Formula, System, Theory, Remark, Shortest W–C bond length [Å], Maximum bond distance r_max(W–C) [Å], W–Cu bond length to the surface [Å], Height above the topmost non-hydrogen atom of the adsorbate-free surface [Å]
bare Cu(100), "W atom (in C5O5W; bonded to 5 C, and to 4 Cu of the surface) of reacted W(CO)6 (split into C5O5W (on Cu) and CO (on Cu)), coverage 0.99 per nm²", r²SCAN+rVV10, other products may be lower, 2.00, 2.06, 2.72, 2.1